DFT results

| Crystal | Case | Theory | Remark | In 1s BE shift (initial state only) vs. mean In BE of the defect-free film [eV] | Initial-state In 1s core-level binding energy shift relative to the same atom in the defect-free structure [eV] |
|---|---|---|---|---|---|
| low-density amorphous structure of InGaZnO4 at 4.75 grams per cubic centimetre | In atom (bonded to 5 O and 1 H; to 6 O without the defect; 2.34 Å from the defect) at an O vacancy holding one H (charge +1; as H on metal; the missing O was bonded to 1 In, 2 Ga and 1 Zn; nearest metals Ga at 1.9 Å, Ga at 2.2 Å, In at 2.3 Å, Zn at 2.5 Å and Ga at 3.0 Å) | DFT (r2SCAN) | not checked against measurements; a learned potential made the glass; without the cell's charged background, about 0.2 eV higher per unit of positive charge; with the core hole its sign may differ | 0.30 | 0.57 |